DFT results

O vacancy with 2 added H atoms near the amorphous Al2O3/amorphous SiO2 interface, d_int = 0.6 Å (in a-Al2O3, from interface #1)
functional: r²SCAN
remark: one site in one model; a metastable level in HSE06; includes a wider rearrangement of the stack; the same calculation in HSE06 missed its lab check
thermodynamic charge-state transition energy (+2/+1) measured from the valence band top of amorphous Al2O3: 3.86 eV
thermodynamic charge-state transition energy (+1/0) measured from the valence band top of amorphous Al2O3: 0.39 eV